Task: estimate the vdW-DF2 result for atomic sulfur on the bare Ru(0001) surface (0.99 adsorbates per nm²).
Answer: shortest bond from adsorbate S to surface Ru 2.37 Å